With r²SCAN, we obtain for Mg2PdZn (space group P4/mmm) (-3% uniaxial strain along [110]) (remark: doubtful) a Fermi velocity averaged over the Fermi surface of 9.225 10⁵ m/s. Calculations on hcp Re (space group P63/mmc) (+0.8% uniaxial strain along [1-100]) with GGA-PBE (remark: doubtful) yield a Fermi velocity averaged over the Fermi surface of 4.854 10⁵ m/s. With revPBE+D3(BJ), we obtain for hcp Ag (space group P63/mmc) (remark: doubtful) a Fermi velocity averaged over the Fermi surface of 13.19 10⁵ m/s. With LDA, we obtain for AuCu3-type Sn₃La a Fermi velocity averaged over the Fermi surface of 6.091 10⁵ m/s. Calculations on HgCo₂Ti (space group Fm3̄m, cubic) with GGA-PBEsol yield a Fermi velocity averaged over the Fermi surface of 2.883 10⁵ m/s. With WC, we obtain for MoSiC₂ (space group P3m1, trigonal) (+3% biaxial (101̄0) strain at constant perpendicular cell length) a Fermi velocity averaged over the Fermi surface of 3.313 10⁵ m/s. With r²SCAN, we obtain for Bi₂PbMg (space group P4/mmm, tetragonal) ((001) biaxial strain, ε = +2.4%) (remark: doubtful) a Fermi velocity averaged over the Fermi surface of 9.184 10⁵ m/s. With r²SCAN, we obtain for Ga₃La (space group Pm3̄m, cubic) a Fermi velocity averaged over the Fermi surface of 6.373 10⁵ m/s, a polycrystalline shear modulus in the Voigt-Reuss-Hill approximation of 36.41 GPa, a VRH Young's modulus of 91.29 GPa, a single-crystal elastic constant C11 of 110.5 GPa, a single-crystal elastic constant C12 of 37.46 GPa and a single-crystal elastic constant C44 of 36.34 GPa.